Computed values

DFT (LDA) gives La6AlInC2 (Fm-3m) (remark: doubtful: the cell and its end members may not have kept one structure) a ΔH_mix relative to La3AlC (Pm-3m) and La3InC (Pm-3m) of 0.256 meV atom⁻¹.